First-principles data

1. rhombohedral Bi₂Te₃ (space group R3̄m, no. 166), Na-on-Bi substitution: r2SCAN+rVV10 nearest-neighbour Na–Te distance, charge state -2 3.11 Å, Na off-site displacement, q = -2 0.03 Å